1. Rh2Mg2Li5As3 (space group #156): PBE computed energy gap 0.00 eV
2. Pd2LaLi2As2 (space group #166): r2SCAN computed energy gap 0.00 eV